Calculated properties

## RbK₂PtO₄ (rubidium potassium platinum oxide) [I4̄m2, no. 119], (100) facet, 15.8 Å film
MACE-MPA-0 (machine-learned potential) results
surface energy γ: 0.52 J/m²

## CsRbCaCl4 [I4mm]
r2SCAN results
effective mass of electrons: 0.45 m_0

## ordered Hg₀.₅Zn₀.₅Se₀.₂₅Te₀.₇₅ [P4̄m2, no. 115], tellurium-site arsenic (next to 2 Hg and 2 Zn), 1 in 12
r2SCAN+D4+SOC results
remark: doubtful: it includes the strain energy of another functional's geometry
substitutional energy: 0.78 eV

## (100)-oriented ordered Mg₀.₄Cd₀.₆S₀.₆Se₀.₄ surface [Imm2, no. 44], 4.2 Å film
HISS results
ionization potential: 6.67 eV